Relaxed structures from a DFT study of Se on Ge's site at the perfect screw dislocation in Ge (Fd-3m)

They can include metastable forms and reference structures, such as a clean host or a free molecule. Learned potentials proposed many of the starting structures, and made any amorphous part.

The defect in the dipole's cell (Ge575Se, charge +1, net moment 1 μB), relaxed in r2SCAN:
576
Lattice="21.2816 -19.7002 2.0054 20.7081 19.7002 -2.014 0 0 16.0607" pbc="T T T"
Ge 30.154 10.274 -0.963
Ge 13.866 6.901 -0.658
Ge 27.81 7.04 -0.718
Ge 13.869 9.359 -0.728
Ge 27.824 9.492 -0.736
Ge 16.187 10.197 -0.583
Ge 16.187 12.656 -0.561
Ge 25.484 13.593 -0.596
Ge 18.551 6.132 -0.48
Ge 25.502 6.194 -0.523
Ge 20.863 6.979 -0.461
Ge 20.854 9.438 -0.515
Ge 23.169 10.286 -0.549
Ge 23.165 12.747 -0.512
Ge 18.5 13.502 -0.483
Ge 25.512 3.736 -0.373
Ge 18.479 15.961 -0.365
Ge 23.21 2.882 -0.293
Ge 18.586 3.675 -0.33
Ge 20.786 16.816 -0.332
Se 32.24 3.918 -0.078
Ge 20.724 19.272 -0.091
Ge 27.875 -0.38 0.038
Ge 16.45 0.375 -0.027
Ge 40.822 0.396 -0.036
Ge 14.192 -0.478 0.052
Ge 5.843 0.474 0.075
Ge 36.099 3.617 0.087
Ge 25.753 -3.664 0.42
Ge 14.116 -2.941 0.376
Ge 30.118 0.518 0.381
Ge 5.722 2.921 0.359
Ge 28.074 -2.819 0.566
Ge 8.054 3.671 0.621
Ge 11.835 -3.874 0.672
Ge 8.049 6.15 0.726
Ge 11.821 -6.293 0.756
Ge 30.456 -6.969 0.866
Ge 10.359 9.42 1.006
Ge 31.32 9.539 1.032
Ge 9.464 -6.968 1.101
Ge 10.362 6.952 1.088
Ge 31.278 7.108 1.05
Ge 32.769 -6.161 1.212
Ge 12.694 10.197 1.228
Ge 32.755 -3.675 1.304
Ge 28.944 6.31 1.3
Ge 26.664 10.3 1.32
Ge 7.066 -2.772 1.438
Ge 12.759 2.795 1.404
Ge 15.051 6.103 1.4
Ge 17.363 9.392 1.439
Ge 24.341 9.473 1.445
Ge 26.669 12.767 1.363
Ge 15.001 13.505 1.411
Ge 35.074 -2.887 1.517
Ge 28.816 3.892 1.483
Ge 17.371 6.934 1.499
Ge 24.343 7.013 1.495
Ge 19.678 10.238 1.488
Ge 19.67 12.696 1.518
Ge 21.983 13.542 1.517
Ge 4.752 -3.639 1.557
Ge 15.075 3.641 1.556
Ge 22.032 6.163 1.559
Ge 21.956 15.999 1.644
Ge 10.76 -0.568 1.672
Ge 19.756 2.85 1.716
Ge 26.588 2.912 1.68
Ge 22.058 3.704 1.705
Ge 34.953 -0.407 1.773
Ge 26.625 0.445 1.948
Ge 37.296 0.365 1.903
Ge 17.541 -0.459 2.043
Ge 24.368 -0.411 2.016
Ge 2.297 0.436 1.965
Ge 12.976 0.367 1.966
Ge 19.842 0.396 1.994
Ge 6.983 -0.337 2.103
Ge 20.066 -16.85 2.237
Ge 37.139 2.808 2.188
Ge 22.366 -15.988 2.277
Ge 22.229 -3.709 2.309
Ge 17.595 -2.915 2.281
Ge 22.327 -13.53 2.417
Ge 19.949 -7.011 2.438
Ge 22.264 -6.166 2.449
Ge 15.288 -3.757 2.385
Ge 24.535 -2.856 2.358
Ge 4.555 3.74 2.374
Ge 15.329 -13.632 2.54
Ge 17.657 -12.781 2.454
Ge 24.64 -12.687 2.5
Ge 17.641 -10.317 2.519
Ge 24.634 -10.227 2.539
Ge 19.961 -9.471 2.475
Ge 15.301 -6.213 2.525
Ge 26.953 -6.924 2.621
Ge 10.626 -2.891 2.619
Ge 26.95 -9.383 2.682
Ge 12.987 -7.037 2.75
Ge 29.302 -3.652 2.7
Ge 12.973 -9.487 2.753
Ge 29.29 -6.128 2.814
Ge 9.212 3.008 2.753
Ge 32.301 3.82 2.92
Ge 9.111 0.599 3.04
Ge 30.074 0.629 3.024
Ge 32.48 6.24 2.967
Ge 30.143 10.323 3.099
Ge 33.974 -7.047 3.217
Ge 8.292 -6.119 3.184
Ge 11.552 6.113 3.167
Ge 8.314 -3.647 3.287
Ge 31.611 -2.882 3.346
Ge 11.561 3.642 3.313
Ge 13.863 9.398 3.289
Ge 27.82 9.509 3.323
Ge 30.047 3.044 3.39
Ge 13.874 6.931 3.362
Ge 27.805 7.052 3.365
Ge 16.187 10.216 3.418
Ge 16.177 12.678 3.43
Ge 25.481 13.58 3.409
Ge 36.262 -3.723 3.527
Ge 18.546 6.122 3.533
Ge 25.494 6.207 3.513
Ge 20.851 9.43 3.497
Ge 23.167 10.277 3.466
Ge 23.164 12.736 3.499
Ge 18.495 13.513 3.524
Ge 3.551 -2.84 3.622
Ge 16.266 2.813 3.625
Ge 20.859 6.972 3.553
Ge 18.474 15.973 3.639
Ge 38.581 -2.909 3.651
Ge 18.578 3.663 3.685
Ge 25.476 3.751 3.683
Ge 20.78 16.823 3.677
Ge 23.193 2.886 3.755
Ge 38.53 -0.45 3.871
Ge 27.947 -0.345 3.909
Ge 33.938 0.402 3.947
Ge 40.834 0.4 3.941
Ge 20.706 19.278 3.938
Ge 3.39 -0.396 3.96
Ge 21 -0.43 4.035
Ge 16.312 0.367 3.996
Ge 23.28 0.431 4.013
Ge 13.993 -0.492 4.102
Ge 5.647 0.458 4.051
Ge 18.787 -16.034 4.227
Ge 23.535 -16.812 4.253
Ge 18.76 -3.739 4.307
Ge 21.065 -2.885 4.286
Ge 31.747 -0.565 4.321
Ge 36.034 3.647 4.332
Ge 18.825 -13.578 4.439
Ge 21.146 -12.73 4.432
Ge 18.786 -6.197 4.44
Ge 25.735 -3.649 4.432
Ge 14.115 -2.94 4.391
Ge 5.73 2.92 4.37
Ge 25.811 -13.505 4.51
Ge 21.134 -10.269 4.485
Ge 16.474 -9.497 4.546
Ge 23.455 -9.425 4.53
Ge 16.472 -7.036 4.518
Ge 23.447 -6.963 4.483
Ge 14.138 -12.798 4.626
Ge 25.767 -6.116 4.582
Ge 11.78 -3.683 4.65
Ge 28.05 -2.784 4.552
Ge 33.719 2.812 4.584
Ge 28.131 -12.688 4.688
Ge 14.157 -10.339 4.695
Ge 28.129 -10.232 4.705
Ge 8.004 3.859 4.674
Ge 11.777 -6.16 4.762
Ge 8.005 6.278 4.755
Ge 30.464 -6.987 4.888
Ge 30.457 -9.448 4.961
Ge 31.307 7.036 5.021
Ge 10.364 9.426 5.021
Ge 31.332 9.484 5.042
Ge 10.359 6.965 5.096
Ge 9.452 -6.924 5.151
Ge 32.818 -6.295 5.214
Ge 32.827 -3.873 5.284
Ge 29.005 6.181 5.321
Ge 12.693 10.207 5.273
Ge 26.641 10.331 5.346
Ge 7.078 -2.816 5.422
Ge 15.05 6.088 5.412
Ge 17.362 9.394 5.443
Ge 26.648 12.785 5.391
Ge 15.019 13.471 5.437
Ge 12.772 2.757 5.453
Ge 28.942 3.705 5.496
Ge 17.369 6.932 5.51
Ge 24.331 7.019 5.522
Ge 24.331 9.477 5.47
Ge 19.679 10.238 5.499
Ge 19.673 12.699 5.523
Ge 21.989 13.547 5.526
Ge 4.759 -3.66 5.559
Ge 35.106 -2.931 5.553
Ge 15.086 3.621 5.576
Ge 22.022 6.169 5.58
Ge 21.966 16.008 5.649
Ge 9.081 0.549 5.68
Ge 19.742 2.852 5.739
Ge 26.642 2.92 5.696
Ge 22.04 3.711 5.737
Ge 35.187 -0.462 5.846
Ge 37.45 0.371 5.945
Ge 26.81 0.47 5.936
Ge 17.536 -0.462 6.01
Ge 6.864 -0.387 5.967
Ge 24.498 -0.399 6.029
Ge 2.299 0.434 6.023
Ge 19.818 0.397 5.985
Ge 12.86 0.323 6.132
Ge 20.004 -16.846 6.202
Ge 22.328 -15.998 6.258
Ge 22.24 -3.697 6.329
Ge 17.587 -2.916 6.289
Ge 37.272 2.816 6.258
Ge 22.324 -13.54 6.426
Ge 15.283 -3.764 6.405
Ge 24.551 -2.845 6.385
Ge 4.548 3.738 6.367
Ge 17.652 -12.761 6.475
Ge 24.641 -12.697 6.512
Ge 17.646 -10.301 6.538
Ge 19.965 -9.46 6.495
Ge 19.956 -7.001 6.457
Ge 15.3 -6.221 6.532
Ge 22.272 -6.156 6.467
Ge 15.331 -13.598 6.583
Ge 24.629 -10.238 6.551
Ge 26.946 -6.956 6.627
Ge 9.213 2.872 6.619
Ge 12.971 -9.494 6.733
Ge 26.956 -9.422 6.688
Ge 12.978 -7.034 6.714
Ge 29.267 -3.666 6.68
Ge 29.27 -6.137 6.819
Ge 10.628 -3.02 6.785
Ge 32.495 3.643 6.788
Ge 32.52 6.12 6.902
Ge 31.73 -0.612 6.955
Ge 10.729 -0.611 7.063
Ge 30.155 10.28 7.103
Ge 8.267 -6.106 7.228
Ge 31.623 -3.027 7.214
Ge 11.53 6.105 7.175
Ge 33.976 -7.037 7.283
Ge 8.273 -3.641 7.347
Ge 11.519 3.633 7.296
Ge 27.814 7.048 7.324
Ge 13.87 9.357 7.299
Ge 27.823 9.497 7.306
Ge 13.867 6.9 7.371
Ge 16.191 10.19 7.434
Ge 16.195 12.645 7.446
Ge 25.479 13.598 7.441
Ge 36.293 -3.776 7.539
Ge 30.188 2.894 7.457
Ge 25.507 6.199 7.52
Ge 20.85 9.442 7.517
Ge 23.165 10.29 7.488
Ge 23.16 12.751 7.521
Ge 18.505 13.497 7.539
Ge 3.571 -2.841 7.625
Ge 18.548 6.137 7.553
Ge 20.861 6.982 7.576
Ge 38.596 -2.923 7.674
Ge 16.281 2.822 7.657
Ge 18.584 3.679 7.712
Ge 25.511 3.742 7.699
Ge 18.491 15.954 7.652
Ge 20.794 16.814 7.69
Ge 33.878 0.324 7.826
Ge 23.212 2.888 7.765
Ge 38.563 -0.471 7.929
Ge 20.743 19.269 7.926
Ge 3.531 -0.393 7.979
Ge 20.977 -0.428 8.027
Ge 16.451 0.376 8.006
Ge 23.277 0.43 7.984
Ge 40.84 0.397 7.98
Ge 14.194 -0.478 8.085
Ge 27.849 -0.393 8.055
Ge 5.848 0.47 8.098
Ge 23.523 -16.808 8.246
Ge 18.872 -16.024 8.267
Ge 18.754 -3.732 8.319
Ge 21.059 -2.882 8.298
Ge 30.065 0.554 8.332
Ge 36.093 3.619 8.348
Ge 18.841 -13.569 8.448
Ge 21.155 -12.724 8.443
Ge 25.747 -3.67 8.448
Ge 14.117 -2.941 8.408
Ge 5.726 2.919 8.374
Ge 25.813 -13.505 8.53
Ge 21.142 -10.266 8.498
Ge 23.459 -9.425 8.543
Ge 16.464 -7.034 8.536
Ge 23.449 -6.966 8.498
Ge 18.78 -6.192 8.454
Ge 14.143 -12.777 8.644
Ge 16.472 -9.494 8.565
Ge 25.769 -6.131 8.593
Ge 28.066 -2.824 8.591
Ge 33.786 2.739 8.609
Ge 8.056 3.668 8.643
Ge 14.144 -10.309 8.712
Ge 28.125 -10.216 8.749
Ge 11.837 -3.875 8.705
Ge 28.125 -12.669 8.753
Ge 11.823 -6.295 8.79
Ge 8.048 6.147 8.754
Ge 30.46 -6.978 8.895
Ge 30.461 -9.445 8.976
Ge 31.355 6.953 8.997
Ge 10.358 9.414 9.036
Ge 31.362 9.423 9.037
Ge 10.361 6.948 9.117
Ge 9.465 -6.964 9.157
Ge 32.778 -6.183 9.242
Ge 32.786 -3.708 9.332
Ge 28.995 6.281 9.307
Ge 12.694 10.185 9.26
Ge 12.753 2.795 9.436
Ge 29.016 3.864 9.43
Ge 15.048 6.104 9.431
Ge 26.664 10.301 9.358
Ge 26.666 12.768 9.399
Ge 15.025 13.439 9.441
Ge 7.063 -2.771 9.477
Ge 17.366 6.939 9.531
Ge 24.346 7.015 9.531
Ge 17.358 9.398 9.47
Ge 24.34 9.475 9.482
Ge 19.673 10.241 9.52
Ge 19.666 12.698 9.55
Ge 21.977 13.546 9.55
Ge 4.747 -3.635 9.591
Ge 35.134 -2.99 9.553
Ge 15.069 3.642 9.588
Ge 22.034 6.165 9.595
Ge 10.757 -0.568 9.705
Ge 26.729 2.916 9.687
Ge 21.951 16.002 9.678
Ge 35.056 -0.554 9.794
Ge 19.76 2.853 9.759
Ge 22.066 3.706 9.756
Ge 37.359 0.347 9.937
Ge 24.379 -0.403 10.048
Ge 2.312 0.435 9.987
Ge 12.974 0.367 9.998
Ge 19.843 0.398 10.03
Ge 26.64 0.449 9.978
Ge 17.542 -0.458 10.076
Ge 6.978 -0.336 10.137
Ge 20.091 -16.846 10.216
Ge 37.39 2.805 10.216
Ge 22.383 -15.984 10.273
Ge 22.235 -3.704 10.339
Ge 17.595 -2.916 10.314
Ge 22.329 -13.528 10.44
Ge 15.287 -3.76 10.417
Ge 24.541 -2.85 10.387
Ge 4.568 3.74 10.389
Ge 17.663 -12.769 10.488
Ge 24.642 -12.686 10.526
Ge 19.967 -9.465 10.508
Ge 19.954 -7.005 10.468
Ge 22.268 -6.161 10.48
Ge 15.344 -13.616 10.583
Ge 17.649 -10.308 10.552
Ge 24.635 -10.226 10.567
Ge 26.955 -6.926 10.648
Ge 15.301 -6.218 10.556
Ge 26.952 -9.384 10.71
Ge 29.313 -3.659 10.719
Ge 10.623 -2.892 10.65
Ge 12.984 -9.501 10.777
Ge 12.987 -7.049 10.782
Ge 29.293 -6.133 10.839
Ge 9.203 3.007 10.784
Ge 32.61 3.606 10.858
Ge 32.574 6.081 10.919
Ge 30.102 0.586 10.964
Ge 9.106 0.599 11.073
Ge 30.173 10.251 11.099
Ge 8.292 -6.121 11.228
Ge 11.548 6.111 11.199
Ge 33.98 -7.064 11.251
Ge 8.312 -3.646 11.329
Ge 30.247 2.981 11.345
Ge 11.553 3.641 11.344
Ge 13.861 9.395 11.325
Ge 27.836 9.484 11.343
Ge 31.633 -2.906 11.357
Ge 13.87 6.929 11.396
Ge 27.834 7.023 11.368
Ge 25.475 13.583 11.441
Ge 36.315 -3.819 11.548
Ge 25.518 6.197 11.536
Ge 20.846 9.434 11.529
Ge 16.187 10.206 11.462
Ge 23.161 10.28 11.497
Ge 16.18 12.663 11.483
Ge 23.158 12.74 11.532
Ge 18.54 6.126 11.565
Ge 20.854 6.975 11.584
Ge 18.495 13.506 11.564
Ge 38.608 -2.937 11.679
Ge 3.545 -2.836 11.656
Ge 16.259 2.813 11.656
Ge 18.568 3.666 11.716
Ge 25.571 3.74 11.691
Ge 18.475 15.964 11.684
Ge 20.779 16.82 11.719
Ge 23.256 2.887 11.782
Ge 38.583 -0.48 11.894
Ge 27.981 -0.353 11.923
Ge 34.073 0.252 11.91
Ge 3.386 -0.392 11.995
Ge 16.308 0.366 12.027
Ge 23.296 0.432 12.047
Ge 40.876 0.388 11.969
Ge 20.708 19.274 11.985
Ge 13.99 -0.495 12.133
Ge 21.009 -0.426 12.068
Ge 5.642 0.461 12.085
Ge 23.556 -16.811 12.257
Ge 18.958 -16.026 12.255
Ge 18.765 -3.736 12.338
Ge 21.072 -2.882 12.316
Ge 31.802 -0.572 12.254
Ge 36.296 3.627 12.269
Ge 14.112 -2.944 12.421
Ge 5.719 2.923 12.403
Ge 18.853 -13.572 12.464
Ge 25.813 -13.504 12.536
Ge 21.164 -12.72 12.463
Ge 21.146 -10.261 12.516
Ge 16.476 -7.034 12.55
Ge 23.453 -6.957 12.512
Ge 18.791 -6.194 12.471
Ge 25.744 -3.647 12.457
Ge 34.101 2.638 12.533
Ge 16.483 -9.494 12.58
Ge 23.464 -9.419 12.56
Ge 25.773 -6.114 12.61
Ge 28.063 -2.79 12.572
Ge 14.178 -12.791 12.651
Ge 28.132 -12.69 12.717
Ge 14.168 -10.335 12.73
Ge 28.128 -10.234 12.734
Ge 11.778 -3.69 12.679
Ge 7.996 3.859 12.706
Ge 11.777 -6.17 12.787
Ge 8.002 6.278 12.787
Ge 30.46 -6.995 12.916
Ge 30.455 -9.454 12.991
Ge 31.343 6.914 12.981
Ge 10.356 6.965 13.128
Ge 10.361 9.426 13.054
Ge 31.359 9.404 13.055
Ge 9.466 -6.974 13.17
Ge 32.814 -6.309 13.244
Ge 32.825 -3.891 13.312
Ge 29.021 6.164 13.34
Ge 12.689 10.207 13.308
Ge 15.047 6.087 13.444
Ge 26.648 10.32 13.362
Ge 26.652 12.775 13.412
Ge 7.071 -2.809 13.454
Ge 12.764 2.757 13.483
Ge 29.095 3.69 13.46
Ge 17.366 6.932 13.547
Ge 24.337 7.013 13.537
Ge 17.359 9.393 13.486
Ge 24.334 9.472 13.491
Ge 19.677 10.238 13.535
Ge 15.013 13.465 13.493
Ge 4.754 -3.658 13.593
Ge 35.149 -3.064 13.557
Ge 15.079 3.62 13.607
Ge 22.025 6.167 13.602
Ge 19.671 12.698 13.563
Ge 21.986 13.548 13.562
Ge 9.076 0.55 13.714
Ge 26.747 2.91 13.719
Ge 22.052 3.709 13.743
Ge 21.963 16.007 13.689
Ge 35.271 -0.646 13.809
Ge 19.748 2.851 13.756
Ge 37.485 0.338 13.948
Ge 17.535 -0.463 14.038
Ge 6.858 -0.382 14.002
Ge 19.818 0.396 14.012
Ge 26.852 0.46 13.961
Ge 24.523 -0.394 14.059
Ge 2.298 0.434 14.065
Ge 20.127 -16.856 14.226
Ge 12.856 0.322 14.161
Ge 37.466 2.805 14.223
Ge 22.409 -15.995 14.288
Ge 17.586 -2.918 14.318
Ge 15.281 -3.767 14.435
Ge 22.25 -3.693 14.359
Ge 24.564 -2.842 14.413
Ge 4.551 3.74 14.415
Ge 22.34 -13.537 14.456
Ge 17.677 -12.76 14.508
Ge 24.651 -12.691 14.543
Ge 19.974 -9.456 14.526
Ge 19.962 -6.997 14.488
Ge 22.278 -6.152 14.497
Ge 15.368 -13.627 14.592
Ge 17.657 -10.3 14.571
Ge 24.636 -10.234 14.582
Ge 15.298 -6.226 14.561
Ge 26.96 -9.42 14.719
Ge 12.973 -7.036 14.744
Ge 26.948 -6.955 14.657
Ge 29.262 -3.668 14.705
Ge 9.206 2.874 14.653
Ge 12.971 -9.498 14.754
Ge 29.269 -6.138 14.848
Ge 10.626 -3.021 14.811
Ge 31.702 -0.61 14.889
Ge 10.727 -0.612 15.093
Ge 34.076 2.589 15.065
Ge 32.473 6.295 15.052
Ge 8.271 -6.118 15.234
Ge 31.61 -3.017 15.228
Ge 11.529 6.106 15.206
Ge 33.969 -7.035 15.32
Ge 11.514 3.633 15.328
Ge 8.274 -3.65 15.365
Ge 36.282 -3.781 15.609
Ge 29.966 2.872 15.642
Ge 38.586 -2.927 15.717
Ge 3.567 -2.84 15.661
Ge 33.903 0.207 15.653
Ge 16.282 2.821 15.68
Ge 38.542 -0.473 15.97
Ge 3.527 -0.392 16.02
Ge 23.28 0.426 16.007
Ge 20.978 -0.431 16.052
Ge 23.529 -16.809 16.306
Ge 19.012 -16.024 16.275
Ge 18.753 -3.735 16.348
Ge 21.06 -2.885 16.326
Ge 18.863 -13.573 16.479
Ge 21.169 -12.719 16.475
Ge 21.15 -10.262 16.53
Ge 23.453 -6.962 16.529
Ge 18.778 -6.196 16.484
Ge 25.814 -13.503 16.565
Ge 16.468 -9.502 16.595
Ge 23.466 -9.42 16.575
Ge 16.46 -7.039 16.566
Ge 25.774 -6.127 16.624
Ge 14.156 -12.79 16.664
Ge 14.127 -10.307 16.74
Ge 28.126 -12.666 16.786
Ge 28.125 -10.212 16.782
Ge 30.461 -9.438 17.008
